r²SCAN+rVV10 predicts that the (1 2 1) surface plane of BiOF₂ in P1̄ (remark: may be polar) has an E_surf of 0.53 J/m².
r2SCAN meta-GGA predicts that the (3 1 0) surface plane of Cd₃Te₂S in Cmc2₁ has an E_surf of 0.28 J/m².
r²SCAN+rVV10 gives the (101̄7) surface plane of nitrogen trifluoride (NF₃) in R3c (a different cut) (remark: may be polar) an E_surf of 0.62 J/m².
r2SCAN meta-GGA predicts that the (1 0 1) surface plane of BaLaGaO₄ in P2₁2₁2₁ has an E_surf of 1.01 J/m².
r²SCAN+rVV10 gives the (221) surface of Cs2TeSe2 in Cmc21 an E_surf of 0.29 J/m².
r2SCAN meta-GGA predicts that the (1 0 3) surface plane of La₂O in P4/mmm has an E_surf of 0.84 J/m².
r²SCAN+rVV10 predicts that the (112) surface of CSe2 in Cmce has an E_surf of 0.13 J/m².
r2SCAN meta-GGA gives the (2 1 1) surface plane of LaMg₁₂ in I4/mmm an E_surf of 0.88 J/m².
r²SCAN+rVV10 predicts that the (011̄4) surface plane of WBSe₃ in P3m1 (remark: may be polar) has an E_surf of 1.19 J/m².
r2SCAN meta-GGA gives the (0 0 1) surface plane of Ti₄NbC₃N₂ in I4/mmm an E_surf of 1.38 J/m².
r2SCAN meta-GGA gives the (1 0 1̄) surface plane of La₂Si₂P₅H in P2₁ an E_surf of 0.67 J/m².
r²SCAN+rVV10 gives the (100) surface of P4O6Se in P21/c an E_surf of 0.15 J/m².
r2SCAN meta-GGA predicts that the (1 1 1) surface plane of fluorite-type copper dialuminide has an E_surf of 1.42 J/m².
r2SCAN meta-GGA gives the (1 0 0) surface plane of Cs₂PaUO₆ in Fm3̄m an E_surf of 0.74 J/m².
r2SCAN meta-GGA gives the (1 3 0) surface plane of Ti₄GeN₂ in Cmcm an E_surf of 1.57 J/m².
DFT (PBEsol) predicts that the (101̄1) surface plane of Y₂InZrN₂ in P6₃/mmc has an E_surf of 1.39 J/m².
r2SCAN meta-GGA gives the (1 1 1) surface plane of CoNi in Pm3̄m (remark: perhaps lowered by a distortion) an E_surf of 2.41 J/m².
r2SCAN meta-GGA predicts that the (0 1 0) surface plane of FLiBe (Li₂BeF₄) in Cmcm has an E_surf of 0.36 J/m².
r2SCAN meta-GGA gives the (103) surface of CeTh4O10 in I4/mmm an E_surf of 1.10 J/m².
r²SCAN+rVV10 gives the (2 1 0) surface plane of ordered GaSb₀.₅As₀.₅ in Pna2₁ an E_surf of 0.67 J/m².
r²SCAN+rVV10 predicts that the (1 1 0) surface plane of LaInSb₂ in P2₁/m has an E_surf of 0.78 J/m².
r2SCAN meta-GGA gives the (1 0 0) surface plane of Cr23C6-type Fe₂₃B₆ in Fm3̄m an E_surf of 2.71 J/m².
r2SCAN meta-GGA gives the (1 0 2) surface plane of HgAl₂SnAs₄ in I4̄2m an E_surf of 0.64 J/m².
r²SCAN+rVV10 predicts that the (1 0 1) surface plane of BeSiSb₂ in I4̄2d has an E_surf of 0.95 J/m².